| crystal | symmetry | case | functional | remark | result |
|---|---|---|---|---|---|
| orthorhombic TiSi2 (titanium disilicide) | Fddd | P(Si) defect, a < b < c | r2SCAN | not checked against measurements | ΔEf relative to the most stable P site (Ti-rich limit set by E_f = 0 for a native defect) 0.00 eV; ΔEf relative to the most stable P site (Si-rich limit set by E_f = 0 for a native defect) 0.00 eV; ΔEf relative to the most stable P site (midpoint chemical potentials) 0.00 eV |
| decomposition of adsorbed CHCH(C)O to adsorbed CHCHO and adsorbed atomic carbon on the Mo(111) surface | - | - | optB88-vdW//rev-vdW-DF2 | not checked against measurements | reaction energy with each species adsorbed separately 0.10 eV |
| methylated amorphous SiO2 with 2.8 × 10¹⁴ Si-CH3/cm² and 1.4 × 10¹⁴ OH/cm² (SiOCH model) | - | H2 adsorbed on a full inhibitor layer of butyl(dimethylamino)dimethylsilane (bound by SiMe2(nBu)(NMe2) + H* → SiC6H15* + C2H7N; 0.7 per nm²), lateral cell area: 1.45 nm² | r²SCAN+rVV10 | this method missed its lab check on layers' densities and losses; one patch of a glass that a learned potential made; the slab may have a lower form | energy of molecular adsorption, with negative values meaning bound -0.03 eV |
| clean (100) surface of TiN | - | surface Ti atom (bonded to 5 N, and to O of the adsorbate; level with the adsorbate-free surface's top heavy atom; one of 2 alike) beside reacted tBuCOOH (split into C5H9O2 (on Ti) and H (on Ti)), adsorbate coverage of 0.86 per nm² | r²SCAN on r²SCAN+rVV10 geometries | other products may be lower | Bader atomic charge q(Ti) in the electronic ground state 1.95 e; net Bader charge of the core-ionized titanium atom, core-hole charge included 1.57 e |
| the reaction TiBr4(g) + 3 Al(CH3)3(g) → Al3Ti(s) + 5/2 C2H6(g) + 4 CH3Br(g) | - | - | ωB97M-V with measured sublimation enthalpies and rev-vdW-DF2's formation energy of the solid | this method missed its lab check | enthalpy of reaction at 298 K 1.98 eV |
| tetragonal (P42/nmc) Hf0.5Zr0.5O2 with La on 6.25% of the cation sites and compensating vacancies on 1.56% of the O sites | - | clamped to the polar phase's (111) plane at -2% biaxial strain, in its own lowest orientation, one quasi-random Hf15Zr15La2O63 cell | PBEsol | the same calculation in r2SCAN+rVV10 missed its lab check; the tetragonal cell is distorted, and is tetragonal only on average | mean static dielectric constant at fixed strain 29.3; out-of-plane static permittivity at fixed strain, fourfold axis about 55° from the film normal 27.7; lowest principal clamped static permittivity ε^S 20.3; ε2^S (static, ε1^S ≤ ε2^S ≤ ε3^S, principal values) 30.8; highest principal static relative permittivity at constant strain 36.7 |
| hydrogenated amorphous silicon carbon nitride (SiCN:H) with 21 at.% H (model composition Si46N32C26H28) | - | one NH3 molecule | transition-state theory on r²SCAN+rVV10 | not checked against measurements; the glass is a bond-switching model; may hold only below about 10^0 Pa; for the intact gas, which may also react with the glass; uncertain by an order of magnitude or more; a real film may be far more permeable; in some cells one of the path's saddles is unconfirmed, so the barrier may be too low, or a lower path may be missing, or counted from a lower form of the glass | 5-cell median of log₁₀ permeability at 25 °C in the dilute limit, with permeability in mol·m/(m²·s·Pa) -49.5 |
| w-indium nitride | - | H(N) defect | DD-RSH-CAM | a further charge may be stable; this method missed its lab check | highest stable charge state 2 e; lowest stable charge state q 0.00 e |
| one Sn atom on free-standing pristine monolayer 1T-HfSe2 | - | - | RPBE on r²SCAN+rVV10 geometries | not checked against measurements; may not be converged; assumes that the spin changes freely | penetration barrier through the sheet from the landing site 3.17 eV |
| HfZrO4 | Pc | Pt on Hf's site, net spin 1 μB at charge -1 and 0 μB at charge -2, in a metastable form at charge -1 | r2SCAN | such values missed their lab check | relaxation energy in charge state -1, from the equilibrium geometry of charge state -2 0.92 eV; mean number of phonons emitted (Huang–Rhys factor) on relaxing in charge state -1 from the charge -2 geometry 26; effective mode energy in charge state -1, one-dimensional -1/-2 configuration coordinate 28 meV; relaxation energy in charge state -2, from the equilibrium geometry of charge state -1 1.14 eV; mean number of phonons emitted (Huang–Rhys factor) on relaxing in charge state -2 from the charge -1 geometry 32; effective mode energy in charge state -2, one-dimensional -1/-2 configuration coordinate 30 meV |
| amorphous InGaZnO4 (cooled at 270 K/ps) | - | O atom (neighbours Zn at 1.98 Å (which has 5 O), In at 2.05 Å (4 O), In at 2.13 Å (5 O); 2.74 Å from the defect) at interstitial H (charge -1; as H on metal; nearest metals Zn at 1.7 Å, In at 1.9 Å, Ga at 2.9 Å, In at 3.1 Å and Ga at 3.5 Å) | HSE06 on r²SCAN geometries | such values missed their lab check; a learned potential made the glass; usually not the lowest form at this charge; includes a lasting rearrangement of the glass | NQCC C_Q for ¹⁷O 6.02 MHz; EFG asymmetry parameter η 0.67 |
| amorphous organosilicate dielectric (SiCOH) averaging 0.33 methyl groups per silicon atom (simulated as Si30C10O55H30) | - | reaction Si-CH3 + HF → Si-F + CH4 of one molecule with one Si-CH3 bond, scission of a representative 1.83 Å bond, with 3 O and 1 C around the attacked silicon and 3 H and 1 Si around the leaving carbon, whose other bonds lie 110°, 110° and 112° from it | PBE0-D3(BJ) on r²SCAN+rVV10 geometries | the glass is a bond-switching model | calculated Eg(Γ) before the molecule arrives 7.95 eV; calculated supercell band gap at Γ with the unreacted molecule nearby 8.00 eV; calculated Eg (Γ point, TS) 7.97 eV; calculated HOMO–LUMO gap of the product cell at Γ 7.94 eV |